First-principles data

Within r2SCAN, a Fe interstitial defect (Fe_i) in β-Si3N4 in P63/m, No. 176 (total spin moment of 3 μB in the +1 charge state and 2 μB in the 0 charge state) (remark: such energies were too low in their lab check) is found to have a vertical emission energy for radiative electron capture at charge state +1 of 0.88 eV, a vertical optical ionization energy, electron to the conduction band, initial charge state 0 of 1.87 eV, a vertical emission energy for radiative hole capture at charge state 0 of 3.11 eV and a vertical photoionization energy for hole emission from charge state +1 of 4.11 eV.
Within DD-r2SCAN, Sn substituting for Si paired with an O monovacancy (Sn_Si–V_O) in α-quartz SiO2 (total spin moment of 0 μB in the 0 charge state and 1 μB in the -1 charge state) (remark: such values missed their lab check) is found to have a vertical emission energy for radiative electron capture at charge state 0 of 0.39 eV, a vertical optical ionization energy, electron to the conduction band, initial charge state -1 of 4.14 eV, a vertical emission energy for radiative hole capture at charge state -1 of 6.44 eV and a vertical photoionization energy for hole emission from charge state 0 of 10.19 eV.
Within HISS, a Hf monovacancy (V_Hf) in o-HfO2 in Pca21, No. 29 (total magnetic moment 1 μB for q = -3 and 0 μB for q = -4, metastable configuration at q = -4) (remark: one charge is never the lowest (negative U); such values missed their lab check) is found to have a vertical emission energy for radiative electron capture at charge state -3 of 2.66 eV, a vertical optical ionization energy, electron to the conduction band, initial charge state -4 of 6.13 eV, a vertical emission energy for radiative hole capture at charge state -4 of 0.84 eV and a vertical photoionization energy for hole emission from charge state -3 of 4.31 eV.
A Pt interstitial defect (Pt_i) in 4H-SiC (total spin moment of 1 μB in the +1 charge state and 0 μB in the 0 charge state) was studied in r2SCAN (remark: such energies were too low in their lab check), where its vertical emission energy for radiative electron capture at charge state +1 equals 1.33 eV, its vertical optical ionization energy, electron to the conduction band, initial charge state 0 equals 2.26 eV, its vertical emission energy for radiative hole capture at charge state 0 equals 0.35 eV and its vertical photoionization energy for hole emission from charge state +1 equals 1.28 eV.
A Ru interstitial defect (Ru_i) in wurtzite GaN in P63mc, No. 186 (total magnetic moment 1 μB for q = +1 and 0 μB for q = 0, metastable configuration at q = +1) was studied in DD-r2SCAN (remark: one charge is never the lowest (negative U); the spin is unsure; such values missed their lab check), where its vertical emission energy for radiative electron capture at charge state +1 equals 0.54 eV, its vertical optical ionization energy, electron to the conduction band, initial charge state 0 equals 1.59 eV, its vertical emission energy for radiative hole capture at charge state 0 equals 2.10 eV and its vertical photoionization energy for hole emission from charge state +1 equals 3.15 eV.
S substituting for O (S_O) in m-ZrO2 (3-fold Zr-coordinated O site, mean distance 2.09 Å, total magnetic moment 0 μB for q = +4 and 1 μB for q = +3) was studied in HSE06 (remark: it has rearranged away from the named sites; one charge is never the lowest (negative U); such energies were too low in their lab check), where its vertical emission energy for radiative electron capture at charge state +4 equals 1.27 eV.
Within HSE06, an Au interstitial defect (Au_i) in diamond cubic Si (total magnetic moment 1 μB for q = 0 and 0 μB for q = -1, metastable configuration at q = -1) (remark: one charge is never the lowest (negative U); such energies were too low in their lab check) is found to have a vertical emission energy for radiative hole capture at charge state -1 of 1.13 eV.
Within HSE06, a C interstitial defect (C_i) in beta-Ga2O3 in C2/m, No. 12 (total spin moment of 1 μB in the -1 charge state and 0 μB in the -2 charge state) (remark: the host also self-traps holes; such energies were too low in their lab check) is found to have a vertical emission energy for radiative hole capture at charge state -2 of 2.58 eV.